DFT results

DFT (r2SCAN) gives MgRh2P [#63] a formation energy per atom of -0.7 eV atom⁻¹.
r2SCAN+rVV10 gives Y2N [#164] a formation energy per atom of -1.3 eV atom⁻¹.
r2SCAN+rVV10 gives YbLu2Po4 [#10] a formation energy per atom of -1.3 eV atom⁻¹.
DFT (r2SCAN) predicts that Cu2O(AsO4) [#58] has a formation energy per atom of -0.9 eV atom⁻¹.
DFT (r2SCAN) predicts that Cs3(BF4)F2 [#36] has a formation energy per atom of -3.0 eV atom⁻¹.
DFT (r2SCAN) gives Ba2AgAu3 [#69] a formation energy per atom of -0.7 eV atom⁻¹.
DFT (r2SCAN) gives Hf2SnB [R-3m] a formation energy per atom of -0.6 eV atom⁻¹.
DFT (r2SCAN) predicts that PdAg3Au8 [P-1] has a formation energy per atom of -0.1 eV atom⁻¹.
DFT (r2SCAN) predicts that ScMgRh [#62] has a formation energy per atom of -0.6 eV atom⁻¹.
DFT (r2SCAN) predicts that La4NiB14 [#128] has a formation energy per atom of -0.5 eV atom⁻¹.
DFT (r2SCAN) gives PtSbAs [#198] a formation energy per atom of -0.5 eV atom⁻¹.
r2SCAN+U+rVV10 gives AgCoCl4 [#13] a formation energy per atom of -0.8 eV atom⁻¹.
DFT (r2SCAN) predicts that Y8IrAu2 [#12] has a formation energy per atom of -0.6 eV atom⁻¹.
r2SCAN+rVV10 predicts that Na5InI6 [#12] has a formation energy per atom of -1.3 eV atom⁻¹.
DFT (r2SCAN) predicts that Am2MoN4 [#70] has a formation energy per atom of -1.0 eV atom⁻¹.
DFT (r2SCAN) gives VPt7 [#139] a formation energy per atom of -0.3 eV atom⁻¹.
r2SCAN+rVV10 predicts that C6H16N6O10Zn [#15] has a formation energy per atom of -0.8 eV atom⁻¹.
DFT (r2SCAN) gives NaTl3(SeO3)2 [#164] a formation energy per atom of -1.1 eV atom⁻¹.
r2SCAN+rVV10 gives La5Se5S2 [C2/m] a formation energy per atom of -2.4 eV atom⁻¹.
DFT (r2SCAN) gives Ba8AgZn2 [#12] a formation energy per atom of -0.1 eV atom⁻¹.
DFT (r2SCAN) gives FrPdF3 [#221] a formation energy per atom of -2.1 eV atom⁻¹.
DFT (r2SCAN) gives VFeCoBe [F-43m] a formation energy per atom of -0.2 eV atom⁻¹.
DFT (r2SCAN) predicts that Sc5MgZr2 [P-1] has a formation energy per atom of 0.1 eV atom⁻¹.
r2SCAN+rVV10 gives Tl2ThI4Cl2 [#12] a formation energy per atom of -1.4 eV atom⁻¹.
DFT (r2SCAN) gives CaW2B6 [Immm] a formation energy per atom of -0.4 eV atom⁻¹.
DFT (r2SCAN) predicts that Ba2Rh4Si5 [Cmcm] has a formation energy per atom of -0.8 eV atom⁻¹.
DFT (r2SCAN) gives Ba2Sr2In2N [#141] a formation energy per atom of -0.6 eV atom⁻¹.
DFT (r2SCAN) gives MgZn4Ge [#216] a formation energy per atom of 0.1 eV atom⁻¹.
DFT (r2SCAN) gives Li2Ba2TeO6 [#166] a formation energy per atom of -2.3 eV atom⁻¹.
DFT (r2SCAN) predicts that TaNb14Al [P4/mmm] has a formation energy per atom of 0.0 eV atom⁻¹.
DFT (r2SCAN) predicts that Co2NiPdAl4 [#166] has a formation energy per atom of -0.6 eV atom⁻¹.
r2SCAN+rVV10 gives La5Sn2Bi2 [#64] a formation energy per atom of -1.1 eV atom⁻¹.